monoclinic HfO2 [P21/c], C on O's site next to Mg on Hf's site, charge -1, spin 1/2, on the O site with 3 Hf at a mean 2.08 Å, about C1 symmetry, nucleus: Hf with 6 O at 2.08 to 2.31 Å and 1 C at 2.21 Å, 2.21 Å from the atom with the most spin | HSE (remark: this charge is never the stable one; the isotropic part lacks core polarization) | isotropic component of the ¹⁷⁷Hf hyperfine tensor: 18.2 MHz | axial part (A∥ − A_iso)/2 of the ¹⁷⁷Hf hyperfine tensor: 1.86 MHz